First-principles data

Rb<sub>2</sub>MgZn<sub>2</sub>Si<sub>2</sub>H<sub>10</sub> (1-10) (P-1) by r2SCAN => surface energy γ 0.2 J/m²
Fe4NiSn4 (C2/m) by r2SCAN => calculated band-gap energy 0.0 eV